| Crystal | Symmetry | System | Method | Remark | Result |
|---|---|---|---|---|---|
| Ti4WCo3 | P4/mmm | - | PBEsol+SOC | - | density of states within about 0.2 eV of the Fermi energy 0.975 states/eV per atom |
| RuSn2 | I4/mcm, no. 140 | - | DFT (LDA) | doubtful: it includes the strain energy of another functional's geometry | ΔH_f -0.16 eV per atom |
| YFeOSe2 | C2/m | - | hybrid DFT (HSE06) | doubtful: the cell isn't fully relaxed | total magnetic moment per atom 0.61 μB/atom |
| LaZrSi3 | P6_3/mmc, no. 194 | on the lattice of LaTaSi3 | DFT (PBEsol) | - | ρ_ab (phonon-limited, 300 K) 23.33 μΩ cm; ρ_ph(300 K) along c 24.37 μΩ cm; λ_e-ph 0.215; mean free path of electrons at 300 K 12.96 nm |